Q: What does PBEsol give for HfZrTa2Ge2 (I4mm) (+1% uniaxial strain along [110])?
A: The mean density of states in a window of roughly ±0.2 eV centred on E$_{F}$ is 0.463 states/eV per atom, the ΔE vs. the undeformed cell is 1.890 meV atom⁻¹ and the σ (uniaxial, tension positive) is 3.183 GPa.

Q: What does WC give for Ca$_{2}$LaSc (P4mm)?
A: The mean density of states in a window of roughly ±0.2 eV centred on E$_{F}$ is 1.265 states/eV per atom.

Q: What does r2SCAN+SOC give for MgZr$_{3}$Ti$_{2}$ (P4/mmm)?
A: The mean density of states in a window of roughly ±0.2 eV centred on E$_{F}$ is 1.008 states/eV per atom.

Task: estimate the r2SCAN-L result for YNiHgGe$_{2}$ (I$\bar{4}$m2) ((001) biaxial strain, ε = +1.5%).
Answer: mean density of states in a window of roughly ±0.2 eV centred on E$_{F}$ 0.273 states/eV per atom, ΔE vs. the undeformed cell 3.354 meV atom⁻¹ and avg. in-plane stress (+ = tension) 1.697 GPa

Task: estimate the WC result for WPd$_{3}$ (I4/mmm) (+2% strain along the [110] axis, no transverse cell relaxation).
Answer: mean density of states in a window of roughly ±0.2 eV centred on E$_{F}$ 0.694 states/eV per atom and average band velocity magnitude at E$_{F}$ 3.745 10⁵ m/s

Task: estimate the revTPSS result for Co2NiAl (P4/mmm).
Answer: mean density of states in a window of roughly ±0.2 eV centred on E$_{F}$ 0.988 states/eV per atom, average band velocity magnitude at E$_{F}$ 1.964 10⁵ m/s, degree of spin polarisation around E$_{F}$ -77.08 % and highest spin magnetic moment among all atomic sites 1.425 μ_B

Task: estimate the PBEsol result for Pb$_{3}$Se$_{4}$ (C2/m).
Answer: mean density of states in a window of roughly ±0.2 eV centred on E$_{F}$ 0.504 states/eV per atom, Voigt–Reuss–Hill shear modulus 10.17 GPa, aggregate Young's modulus Y (VRH) 27.71 GPa, VRH Poisson's ratio 0.363, polycrystalline longitudinal sound velocity 2.497 km s⁻¹ and v$_{t}$ (polycrystal) 1.159 km s⁻¹

Q: What does PBEsol give for SrRhGe$_{3}$ (I4mm) (under an applied pressure of 7.5 GPa)?
A: The mean density of states in a window of roughly ±0.2 eV centred on E$_{F}$ is 0.324 states/eV per atom.

Task: estimate the HSE06 result for Pd$_{2}$Cu$_{2}$InSn (I4mm) (ε$_{biax}$ = +1.6% in the (110) plane, all other strains zero).
Answer: mean density of states in a window of roughly ±0.2 eV centred on E$_{F}$ 0.298 states/eV per atom, ΔE vs. the undeformed cell 6.699 meV atom⁻¹ and avg. in-plane stress (+ = tension) 3.739 GPa

Q: What does WC give for Hf$_{2}$GaSb$_{3}$ (P$\bar{4}$m2)?
A: The mean density of states in a window of roughly ±0.2 eV centred on E$_{F}$ is 0.375 states/eV per atom.

Task: estimate the r²SCAN result for white tin (Sn) (-3.6% strain along the [100] axis, no transverse cell relaxation).
Answer: mean density of states in a window of roughly ±0.2 eV centred on E$_{F}$ 0.418 states/eV per atom, average band velocity magnitude at E$_{F}$ 13.55 10⁵ m/s, direction-averaged ω$_{p}$ 9.184 eV, bulk resistivity × MFP, directional mean 8.644 10⁻¹⁶ Ω m² and σ (uniaxial, tension positive) -2.854 GPa

Q: What does MGGAC give for Mg$_{2}$Sc$_{2}$Au$_{4}$B (I4/mmm)?
A: The mean density of states in a window of roughly ±0.2 eV centred on E$_{F}$ is 0.531 states/eV per atom.

Q: What does LDA give for PdNi2AgSn2 (Cmmm)?
A: The mean density of states in a window of roughly ±0.2 eV centred on E$_{F}$ is 0.520 states/eV per atom.

Q: What does r2SCAN-L give for AuInPd$_{2}$ (P4mm)?
A: The mean density of states in a window of roughly ±0.2 eV centred on E$_{F}$ is 0.357 states/eV per atom.

Q: What does r2SCAN+SOC give for AgAuSn8 (C222) (-2% biaxial strain in the (100) plane)?
A: The mean density of states in a window of roughly ±0.2 eV centred on E$_{F}$ is 0.443 states/eV per atom and the avg. in-plane stress (+ = tension) is -1.370 GPa.

Task: estimate the PBEsol result for ZrIr2As2 (I4/mmm).
Answer: mean density of states in a window of roughly ±0.2 eV centred on E$_{F}$ 0.456 states/eV per atom

Task: estimate the AM05 result for TiPtAuAg (I$\bar{4}$m2).
Answer: mean density of states in a window of roughly ±0.2 eV centred on E$_{F}$ 0.984 states/eV per atom and average band velocity magnitude at E$_{F}$ 1.606 10⁵ m/s

Task: estimate the r²SCAN result for MnFe2Al3 (P4/mmm) (at 4 GPa).
Answer: mean density of states in a window of roughly ±0.2 eV centred on E$_{F}$ 0.806 states/eV per atom, degree of spin polarisation around E$_{F}$ -61.29 % and highest spin magnetic moment among all atomic sites 2.945 μ_B

Task: estimate the optB88-vdW result for HfTaZn (Fmmm).
Answer: mean density of states in a window of roughly ±0.2 eV centred on E$_{F}$ 0.867 states/eV per atom

Q: What does HISS give for NbAu$_{3}$ (P4/nmm)?
A: The mean density of states in a window of roughly ±0.2 eV centred on E$_{F}$ is 0.446 states/eV per atom.

Task: estimate the SCAN result for TiAgB (Cmcm) (+1.2% biaxial strain in the (100) plane).
Answer: mean density of states in a window of roughly ±0.2 eV centred on E$_{F}$ 0.417 states/eV per atom

Task: estimate the WC result for SrYPt$_{2}$ (Amm2) (using the CaYPt$_{2}$ cell parameters).
Answer: mean density of states in a window of roughly ±0.2 eV centred on E$_{F}$ 0.470 states/eV per atom and average band velocity magnitude at E$_{F}$ 5.013 10⁵ m/s

Q: What does HSE06 give for WVSi$_{2}$C$_{4}$ (P3m1)?
A: The mean density of states in a window of roughly ±0.2 eV centred on E$_{F}$ is 0.264 states/eV per atom.

Task: estimate the optB88-vdW+SOC result for MnCo2Ge (Fm-3m) (at 5 GPa).
Answer: mean density of states in a window of roughly ±0.2 eV centred on E$_{F}$ 0.302 states/eV per atom, highest spin magnetic moment among all atomic sites 2.972 μ_B and maximum magnitude of the site-projected orbital moment 0.028 μ_B
In experiments on MnCo2Ge (L21, Fm-3m) at ambient pressure, the ordered moment is 3.6 μB (for Mn).

Q: What does SCAN give for Y$_{2}$CuPt (Fm$\bar{3}$m)?
A: The mean density of states in a window of roughly ±0.2 eV centred on E$_{F}$ is 0.561 states/eV per atom and the average band velocity magnitude at E$_{F}$ is 5.974 10⁵ m/s.

Q: What does TM give for VRu3 (Pm-3m)?
A: The mean density of states in a window of roughly ±0.2 eV centred on E$_{F}$ is 1.157 states/eV per atom and the average band velocity magnitude at E$_{F}$ is 4.300 10⁵ m/s.

Task: estimate the HSE06 result for Ba2CuO3 (Immm) (+1% uniaxial strain along [001], other dimensions held).
Answer: mean density of states in a window of roughly ±0.2 eV centred on E$_{F}$ 0.090 states/eV per atom, ΔE vs. the undeformed cell 0.819 meV atom⁻¹ and σ (uniaxial, tension positive) 1.451 GPa

Task: estimate the PBEsol result for RhCuTe$_{4}$ (P2/m) (under an applied pressure of 8 GPa).
Answer: mean density of states in a window of roughly ±0.2 eV centred on E$_{F}$ 0.446 states/eV per atom

Q: What does SCAN+rVV10 give for HfTa (Fd$\bar{3}$m) (using the HfW cell parameters)?
A: The mean density of states in a window of roughly ±0.2 eV centred on E$_{F}$ is 1.371 states/eV per atom and the average band velocity magnitude at E$_{F}$ is 5.006 10⁵ m/s.

Q: What does HSE06 give for CoPd$_{3}$Ni$_{4}$ (P4/mmm) (remark: doubtful: the cell isn't fully relaxed)?
A: The mean density of states in a window of roughly ±0.2 eV centred on E$_{F}$ is 0.417 states/eV per atom, the degree of spin polarisation around E$_{F}$ is -55.79 % and the highest spin magnetic moment among all atomic sites is 2.118 μ_B.

Q: What does SOGGA give for Ta$_{2}$NiIrPt$_{2}$Zn$_{2}$ (C222)?
A: The mean density of states in a window of roughly ±0.2 eV centred on E$_{F}$ is 0.599 states/eV per atom.

Task: estimate the HSE06 result for TiV$_{3}$Ru$_{4}$ (P4/mmm).
Answer: mean density of states in a window of roughly ±0.2 eV centred on E$_{F}$ 0.844 states/eV per atom